{"compound": "wurtzite GaN", "system": "vacancy–F complex (Vac_Ga–Fᵢ), charge +1, spin 3/2, about C3v symmetry, nucleus: Ga with 4 N at 1.93 to 1.94 Å, 1.93 Å from the atom with the most spin, mean of 3 alike", "method": "HSE06", "remark": "a state with opposed spins is lower; the ground state is unsure", "nuclear quadrupole coupling constant (NQCC) of gallium-69 [MHz]": 11.2, "quadrupolar asymmetry parameter ηQ": 0.07, "net unpaired spin inside the atomic Voronoi polyhedron [electrons]": -0.001, "atomic s spin population ρs (PAW sphere) [electrons]": -0.006, "atomic p spin population ρp (PAW sphere) [electrons]": -0.010, "Nd↑ − Nd↓ in the atom's PAW sphere [electrons]": 0.011}
{"compound": "InGaZnO₄", "space_group": "P2/m, No. 10", "system": "vacancy–H complex (Vac_Zn–Hᵢ), Ga and Zn ordered in rows, charge 0, spin 1/2, about C1 symmetry, nucleus: Ga with 4 O at 1.82 to 1.88 Å, 2.69 Å from the atom with the most spin", "method": "r2SCAN on HSE06 geometries", "remark": "this charge is never the stable one; the sign means little, as η is near 1", "nuclear quadrupole coupling constant (NQCC) of gallium-69 [MHz]": -12.3}
{"compound": "beta-Ga₂O₃", "system": "P on the O site, charge +2, spin 1/2, on the O site with 3 Ga at a mean 1.91 Å, about C1 symmetry, nucleus: Ga with 5 O at 1.92 to 2.09 Å and 1 P at 2.38 Å, 2.38 Å from the atom with the most spin", "method": "DD-PBE0 on HSE06 geometries", "remark": "this charge is never the stable one", "nuclear quadrupole coupling constant (NQCC) of gallium-69 [MHz]": -15.9, "net unpaired spin inside the atomic Voronoi polyhedron [electrons]": 0.042}